HSE06 predicts that the Sr(3d5/2) photoemission peak of LaSrAsSe in R3m, no. 160 has a binding energy from the valence band top of 131.45 eV.
HSE06 gives the O(1s) photoemission peak of Zn₄B₆O₁₂S in I4̄3m, no. 217 a binding energy from the valence band top of 527.94 eV.
r²SCAN gives the S(2p) photoemission peak of InKP₂S₇ in C2, no. 5 (reference: 2H-TaS2, in space group 194) a binding energy from the valence band top of 161.11 eV, a binding energy shift of 0.30 eV, an initial state part of the shift of -0.59 eV and a screening part of the shift of 0.88 eV.
r²SCAN gives the Ag 3d core level of Ag2SeO4 in Fddd (reference: silver, in space group 225) a binding energy from the valence band top of 366.81 eV, a binding energy shift of -1.49 eV, an initial state part of the shift of -3.27 eV and a screening part of the shift of 1.77 eV.
r²SCAN predicts that the O 1s core level of GdTaO4 in P2/c (reference: IrO2, in space group 136) has a binding energy from the valence band top of 527.83 eV, a binding energy shift of -2.17 eV, an initial state part of the shift of -3.66 eV and a screening part of the shift of 1.49 eV.
r²SCAN gives the Mg(2p) photoemission peak of trirutile MgBi₂O₆ (reference: magnesium, in space group 194) a binding energy from the valence band top of 47.16 eV, a binding energy shift of -2.34 eV, an initial state part of the shift of -3.92 eV and a screening part of the shift of 1.58 eV.
r²SCAN predicts that the Mg(2p) photoemission peak of layered hexagonal MoMgN₂ (reference: magnesium, in space group 194) has a binding energy from the valence band top of 50.08 eV, a binding energy shift of 0.58 eV, an initial state part of the shift of -0.67 eV and a screening part of the shift of 1.25 eV.
HSE06 predicts that the Ge(3d5/2) photoemission peak of alpha-Ga₄GeO₈ has a binding energy from the valence band top of 28.36 eV.
r²SCAN gives the O(1s) photoemission peak of grattarolaite (Fe₃O₇P) in R3m, no. 160 (reference: IrO2, in space group 136) a binding energy from the valence band top of 528.96 eV, a binding energy shift of -1.04 eV, an initial state part of the shift of -2.55 eV and a screening part of the shift of 1.51 eV.
HSE06 predicts that the O(1s) photoemission peak of rutile GeO₂ has a binding energy from the valence band top of 527.77 eV.
HSE06 gives the Sn(3d5/2) photoemission peak of ordered Sn₀.₁₂₅Ge₀.₈₇₅Te in R3m, no. 160 a binding energy from the valence band top of 483.02 eV.
r²SCAN gives the C(1s) photoemission peak of Sn₂O₄C in P2₁2₁2₁, no. 19 (reference: graphite, in space group 194) a binding energy from the valence band top of 288.02 eV, a binding energy shift of 3.62 eV, an initial state part of the shift of 2.46 eV and a screening part of the shift of 1.16 eV.
HSE06 predicts that the Ni(2p3/2) photoemission peak of IrNiLaO₆ in P312, no. 149 has a binding energy from the valence band top of 851.80 eV.
r²SCAN+U gives the W(4f7/2) photoemission peak of WIn₂O₄ in P3̄m1, no. 164 a binding energy from the valence band top of 34.36 eV.
r²SCAN gives the O(1s) photoemission peak of Cu₂CaO₃ in Pmmn, no. 59 (reference: IrO2, in space group 136) a binding energy from the valence band top of 528.78 eV, a binding energy shift of -1.22 eV, an initial state part of the shift of -2.01 eV and a screening part of the shift of 0.79 eV.
r²SCAN gives the Zr 3d core level of La2Zr2O7 in Fd-3m (reference: zirconium, in space group 194) a binding energy from the valence band top of 179.09 eV, a binding energy shift of 0.29 eV, an initial state part of the shift of -1.90 eV and a screening part of the shift of 2.19 eV.